free-standing (100) slab of tetragonal (P42/nmc) Hf0.5Zr0.5O2 with 8 cation layers, Miller indices referred to a 3.6 × 3.6 × 5.2 Å cell, alternating Hf and Zr planes, 1 NH3 adsorbed per 37 Å² cell on each surface; r2SCAN+rVV10 (remark: not checked against measurements; it may have no barrier to the lower form; only metastable); layer-averaged bond length for cation layer 1 (layer 1 outermost, both faces averaged) 2.096 Å; layer-averaged bond length for cation layer 2 (layer 1 outermost, both faces averaged) 2.162 Å; layer-averaged bond length for cation layer 3 (layer 1 outermost, both faces averaged) 2.137 Å; layer-averaged bond length for cation layer 4 (layer 1 outermost, both faces averaged) 2.148 Å
a free-standing (210) film of 8 cation layers cut from antipolar orthorhombic (Pbca) HfO2, indexed on a 10.0 × 5.2 × 5.0 Å cell, with 3 H2O taken up on each face per 73 Å² cell; r2SCAN+rVV10 (remark: not checked against measurements); layer-averaged bond length for cation layer 1 (layer 1 outermost, both faces averaged) 2.089 Å; layer-averaged bond length for cation layer 2 (layer 1 outermost, both faces averaged) 2.131 Å; layer-averaged bond length for cation layer 3 (layer 1 outermost, both faces averaged) 2.129 Å; layer-averaged bond length for cation layer 4 (layer 1 outermost, both faces averaged) 2.133 Å